DFT results

1. Rb4GaBr7 (space group C2): HSE calculated smallest direct gap 3.74 eV, calculated band gap with SOC 3.67 eV
2. BaAu2Si (space group Pm): r²SCAN absorptive part ε2 of the interband dielectric function averaged from 800 to 2500 nm 18
3. FeCo2Pt6 (space group C2/m): r²SCAN bare plasma frequency ωpl 4.08 eV, root-mean-square Fermi velocity 3.67 ×10⁵ m/s, ρλ 13.3 ×10⁻¹⁶ Ω m², plasma frequency along the direction where it is lowest 3.95 eV, largest intraband plasma frequency 4.18 eV, best-axis ρλ 12.2 ×10⁻¹⁶ Ω m²
4. InZrTe (space group I4/mmm): r²SCAN shear modulus G 48.7 GPa, elastic modulus (E) 123 GPa, negative ratio of transverse to axial strain 0.26, D_calc 7.63 g/cm^3, incompressibility K 85.2 GPa, universal anisotropy 0.47
5. K2PdVSe4 (space group Fddd): r2SCAN+rVV10 magnitude of the V quadrupole coupling constant 3.17 MHz, highest nuclear quadrupole resonance frequency of vanadium 0.670 MHz, principal EFG component Vzz at the Se site 15.5 ×10²¹ V/m², selenium electric field gradient (EFG) asymmetry parameter 0.22
6. BaInF6 (space group P2/c): r²SCAN magnetic moment per atom 0.0 Bohr magnetons per atom
7. La2Pd3ZnSb4 (space group P-4m2): r²SCAN principal EFG component Vzz at the La site 4.18 ×10²¹ V/m², lanthanum electric field gradient (EFG) asymmetry parameter 0.42, magnitude of the La quadrupole coupling constant 20.8 MHz, highest nuclear quadrupole resonance frequency of lanthanum 4.38 MHz, principal EFG component Vzz at the Zn site -2.25 ×10²¹ V/m², zinc electric field gradient (EFG) asymmetry parameter 0.00
8. orthorhombic holmium cobaltite: r2SCAN+U mean net atomic charge of Ho from Bader analysis 2.21 e, mean net atomic charge of Co from Bader analysis 1.50 e, mean net atomic charge of O from Bader analysis -1.23 e